1. AgAlSiS4 [I-4, no. 82], point defect Zn_Al, 1/5 substitution: DFT-r2SCAN a-axis lattice constant 5.745 Å, c lattice constant 9.355 Å, avg. dopant–NN distance (4 neighbors) 2.323 Å, relative variation of the volume per atom 0.086 %
2. ordered Cs0.2Rb0.8I(001) surface [Immm, no. 71], film 13.0 angstroms in thickness: DFT-r2SCAN theoretical direct band gap 4.047 eV
3. ZrNb2VN4 [Imm2]: BLYP (remark: doubtful: it includes the strain energy of another functional's geometry) formation energy -1.32 eV per atom
4. ordered Ga0.875Al0.125Te0.375Se0.625 [P3m1, no. 156]: MACE-MPA-0+D3(BJ) (machine-learned potential) formation energy -0.49 eV per atom
5. Ta3Au2(001) surface [I4/mmm, no. 139], film 15.2 angstroms in thickness: DFT (LDA) density of states within about 0.2 eV of the Fermi energy 0.761 states/eV per atom
6. Co3Cu2Al2 [R3m]: DFT-r2SCAN formation energy 0.08 eV per atom
7. Hf10Ga6C [P-31m], neutral Ga interstitial, 34-atom cell: DFT-r2SCAN density of states within about 0.4 eV of the Fermi energy 0.625 states/eV per atom
8. CoAg2Cu3(11-20) surface [P-3m1, no. 164], film 8.0 angstroms in thickness: DFT-r2SCAN average nearest-neighbor distance 2.495 Å, slab thickness between the outermost nuclei 7.178 Å, smallest interatomic separation 2.251 Å